DFT results

Task: estimate the rev-vdW-DF2 result for a (10-1)-oriented surface of TiTe3 (titanium tritelluride) (No. 11).
Answer: γ_surf 0.28 J m⁻²

Task: estimate the DFT-r2SCAN result for the NbTi5C3 (10-1) surface (No. 12).
Answer: γ_surf 2.71 J m⁻²